Computed values

formula, symmetry, functional, remark, net spin moment [μB/atom]
LiBa₃SbO₆, #167, r2SCAN, -, 0.00
Co₈CrTi₄Si₁₆O₅₁, #1, r2SCAN+U+rVV10, the magnetic order is undecided, 0.30
ZnGa5TiN7, P1, r2SCAN, -, 0.00
Hf₆O₁₁S, #14, r2SCAN, -, 0.00
ordered NiGe₀.₂₅Si₁.₇₅, #215, r2SCAN, -, 0.00
CaTcSiO₅, #15, r2SCAN, -, 0.00
Li₂ZnSe₂, #137, r2SCAN+rVV10, -, 0.00
ordered MoSe₀.₂₅S₁.₇₅, #186, r2SCAN, -, 0.00
SbB₃N₃Cl₃, #4, r2SCAN+rVV10, -, 0.00
LaRuSi₃, #107, LDA, -, 0.00
Y2Be2SiO7, P-421m, r2SCAN, -, 0.00
Cd₉Te₇Se₂, #216, r2SCAN+rVV10, -, 0.00